Calculated properties

PYZn (P6̄m2, #187), keeping the YCuP lattice
functional: GGA-PBEsol
near-Fermi-level density of states (DOS, window half-width ≈ 0.2 eV): 0.111 states/eV per atom
product of resistivity and electron mean free path, averaged over directions: 80.06 10⁻¹⁶ Ω m²
ρ0λ within the basal plane: 80.43 10⁻¹⁶ Ω m²